At the RPBE-D3//r2SCAN+rVV10 level, Mo(CO)6 on Si0.5Ge0.5(100)-(2×1):H, one H on every dimer atom (coverage 0.82 × 10¹⁴ cm⁻², molecular state) (remark: not checked against measurements; one random arrangement of the alloy) shows a binding energy to the surface (negative if bound) of -0.41 eV.

At the rev-vdW-DF2//r2SCAN+rVV10 level, S adatom on clean α-Al2O3(0001) (adsorbate surface density 0.73 × 10¹⁸ m⁻²) (remark: not checked against measurements) shows a binding energy to the surface (negative if bound) of -2.04 eV.